Task: estimate the r²SCAN+rVV10 result for Rb2(NH2)Cl [Pmn21].
Answer: volume 19.1 Å³ per atom